Calculated properties

Task: estimate the HSE06 result for a Li–S defect pair (Li_Ga–S_N) in gallium mononitride (charge +1, spin 1, about Cs symmetry, nucleus: N with 4 Ga at 1.94 to 1.96 Å, 3.0 Å from the atom with the most spin, mean of 2 alike).
Answer: principal ¹⁴N hyperfine value (smallest in size) 0.37 MHz, principal ¹⁴N hyperfine value (middle in size) 0.39 MHz, principal ¹⁴N hyperfine value (largest in size) 4.07 MHz and core-polarization part of the isotropic ¹⁴N hyperfine coupling -1.18 MHz